Calculated properties

optB88-vdW predicts that L10 AuCu [P4/mmm] (-2.4% axial strain in the [001] direction) has a wavenumber of the lowest-lying optical phonon at the Brillouin zone centre (negative if imaginary) of 139.0 cm-1.